Simulation summary

r²SCAN+rVV10 gives Ta2PtSe7 [C2/m, #12] (remark: metallic, and in good metals electrons carry most of the heat) a bulk modulus divided by modulus of rigidity of 1.67, a v_l of 2.94 km s⁻¹, a shear-wave speed c_s of 1.69 km s⁻¹, a mean acoustic wave velocity of 1.88 km s⁻¹, a θ_D of 199 K and a glass limit of κ_lat of 0.44 W/mK.

DFT-r2SCAN predicts that Zr3AsN [Cmcm, #63] has an abs. cross section per particle volume (small sphere in water, 400–700 nm) of 18 μm²/μm³ and an abs. cross section per particle volume (small sphere in water, 700–1350 nm) of 4.7 μm²/μm³.

DFT-r2SCAN gives LaNi2GeAs [P4/nmm, #129] a shear modulus of 62.3 GPa, a Young modulus of 160 GPa, a Poisson's ratio ν of 0.29, a crystal density of 7.94 g/cc, an incompressibility K of 125 GPa and a universal anisotropy of 0.28.

r²SCAN+U gives AgNiF5 [C2/c, #15] an electron m* (∥ b) of 2.5 m₀ and an electron mass 13° off the a-axis of 6.1 m₀.

r²SCAN+rVV10 gives Li2PuBr6 [P-31c, #163] an E_f of -1.66 eV atom⁻¹.

DFT-r2SCAN predicts that Li17Ag3Sn6 [P31m] has a real permittivity ε′ at 633 nm of 7.1 and an imaginary dielectric function ε_2(633 nm) of 11.

r²SCAN with spin–orbit coupling gives Sc3Co4Ga2 [C2/m, #12] a spin magnetisation of 0.40 T.

DFT-r2SCAN gives SrCu2O4 [I41/a, #88] a bulk modulus divided by modulus of rigidity of 2.59, a v_l of 5.81 km s⁻¹, a shear-wave speed c_s of 2.93 km s⁻¹, a mean acoustic wave velocity of 3.29 km s⁻¹, a θ_D of 428 K and a glass limit of κ_lat of 1.2 W/mK.